First-principles data

## entrance-channel complex of the gas-phase SiF₃CH₃ + Al(CH₃)₃ → SiF₂(CH₃)₂ + Al(CH₃)₂F exchange reaction, singlet
ωB97X-D3(BJ) results
Al–F separation for the bond created by the reaction: 2.18 Å
Mayer bond order of the Al–F bond formed in the reaction: 0.19

## the product complex of the gas-phase ligand exchange W(CH3)F5 + Al(CH3)3 → W(CH3)2F4 + Al(CH3)2F, singlet
ωB97X-D3(BJ) results
Al–F separation for the bond created by the reaction: 1.82 Å
Mayer bond order of the Al–F bond formed in the reaction: 0.57

## transition state of the gas-phase ligand exchange AlF3 + Si(CH3)3(N(CH3)2) → Al(N(CH3)2)F2 + SiF(CH3)3, singlet path
ωB97X-D3(BJ) results
bond-breaking Al···F distance: 1.81 Å
Mayer bond order for the Al-F bond being cleaved: 0.60
bond-breaking Si···N distance: 2.36 Å
Mayer bond order for the Si-N bond being cleaved: 0.37
forming Al–N bond length: 1.84 Å
MBO of the forming Al–N bond: 0.84

## entrance-channel complex of the gas-phase InH₂F + AlH₃ → InH₃ + AlH₂F exchange reaction, singlet
ωB97X-D3(BJ) results
Al–F separation for the bond created by the reaction: 3.80 Å
Mayer bond order of the Al–F bond formed in the reaction: 0.00

## product complex (PC) for the ligand exchange WO(CH₃)₂F₂(g) + Al(CH₃)₃(g) → WO(CH₃)₃F(g) + Al(CH₃)₂F(g), singlet
ωB97X-V results
Al–F separation for the bond created by the reaction: 1.79 Å
Mayer bond order of the Al–F bond formed in the reaction: 0.67